Computed values

Compound; System; Functional; Remark; Result
HF2⁻-induced rupture of the Si–Si bond in the model SiGe cluster SiH2(OH)-Si(SiH3)2GeH3 in water; 3 further explicit waters, etchant at 1 mol/L, associative path; r2SCAN-D4/SMD//B3LYP-D4; this method missed its lab check; "Gibbs free energy of the first intermediate (adduct) relative to the separated reactants at 25 °C 31.9 kJ mol⁻¹; Gibbs free energy of the second intermediate (bond cleaved, new group on the central atom) relative to the separated reactants at 25 °C 16.2 kJ mol⁻¹; G(TS3, H transfer) − G(isolated reactants) at 25 °C 20.7 kJ mol⁻¹"
HF2⁻-mediated Ge–O bond scission in the GeO2 model cluster Ge(OH)F2-OGe(OH)3 in water; 3 further explicit waters, etchant at 1 mol/L, associative path; ωB97M-V/C-PCM//B3LYP-D4; this method missed its lab check; "Gibbs free energy of the first intermediate (adduct) relative to the separated reactants at 25 °C -17.7 kJ mol⁻¹; relative Gibbs energy of TS2 (Ge-F formation and H transfer, 25 °C, separated reactants = 0) -10.0 kJ mol⁻¹; ΔG(separated reactants → adduct Int2) at 25 °C -43.2 kJ mol⁻¹; Gibbs free energy of TS3 (Ge-O bond cleavage) relative to the separated reactants at 25 °C -25.2 kJ mol⁻¹; G(INT3, adduct) − G(separated reactants) at 25 °C -47.3 kJ mol⁻¹"